First-principles data

Crystal, Space group, Case, Method, Remark, Result
Zr3Ta3N, Fd-3m, interstitial Be, r²SCAN, -, binding energy of one added Be atom -1.68 eV; volume that one added Be atom takes up 9.0 Å³; change of the cell's net moment with one Be atom added 0.00 μB
Ta₂TiC₂, "C2/c, No. 15", beryllium interstitial, r²SCAN, -, binding energy of one added Be atom -0.65 eV; volume that one added Be atom takes up 6.9 Å³; change of the cell's net moment with one Be atom added 0.00 μB
wurtzite gallium nitride, "P6₃mc, No. 186", beryllium interstitial, r²SCAN, -, binding energy of one added Be atom -4.96 eV; volume that one added Be atom takes up 10.7 Å³; change of the cell's net moment with one Be atom added 0.00 μB
GaCo₅, "C2/m, No. 12", beryllium interstitial, r²SCAN, -, binding energy of one added Be atom -2.15 eV; volume that one added Be atom takes up 7.4 Å³; change of the cell's net moment with one Be atom added -1.53 μB
Ca2Pd9As3, C2/c, interstitial Be, r²SCAN, -, binding energy of one added Be atom 0.16 eV; volume that one added Be atom takes up 12.0 Å³; change of the cell's net moment with one Be atom added 0.00 μB
Nb₅Ge, "Cmmm, No. 65", beryllium interstitial, r²SCAN, in a cell of 12 atoms, binding energy of one added Be atom -1.54 eV; volume that one added Be atom takes up 14.1 Å³
PtNiSi₂, "P2₁/m, No. 11", beryllium interstitial, r²SCAN, -, binding energy of one added Be atom -0.87 eV; volume that one added Be atom takes up 8.0 Å³; change of the cell's net moment with one Be atom added 0.00 μB